{"compound": "α-cristobalite SiO2(101) with 4.9 single silanols per nm²", "system": "band of the bend of OH bonded to Si (mixed with the Si-O stretch of OH bonded to Si; motion of the slab's own bonds; one mode per cell) at the reacting site before the step B-O-H* + Hf(NMe2)4 → B-O-Hf(NMe2)3* + HNMe2 (earlier: BCl3 binds at O-H and loses Cl as HCl, then H2O replaces the grafted group's Cl with OH, releasing HCl (twice)), 1.6 nm² cell", "method": "DFT-PBEsol", "remark": "not checked against measurements; rough, from few k-points", "infrared intensity (per cell, summed over both in-plane directions) [km/mol]": 220}